{"formula": "Y4BTe3", "sg": "Cmmm", "xc": "r²SCAN", "net moment [μB/atom]": 0.00}
{"formula": "K2NaCrF6", "sg": "Fm-3m", "xc": "r2SCAN+U", "remark": "the magnetic order is undecided", "net moment [μB/atom]": 0.30}